Computed values

[r²SCAN] amorphous Ga-Zn oxide (Ga:Zn = 5:1), Ga atom (bonded to 4 O; 2.66 Å from the defect) at interstitial H (charge -1; as a hydroxyl; nearest metals Ga at 2.2 Å, Zn at 2.5 Å, Ga at 2.5 Å, Ga at 2.7 Å and Ga at 3.1 Å) (remark: not checked against measurements; a learned potential made the glass; metals trap two of the electrons; includes a lasting rearrangement of the glass; without the cell's charged background, about 0.2 eV higher per unit of positive charge; with the core hole its sign may differ): initial-state Ga 1s binding-energy shift (relative to its element's mean in the defect-free film) = -0.17 eV, initial-state Ga 1s binding-energy shift (relative to the same atom without the defect) = -0.19 eV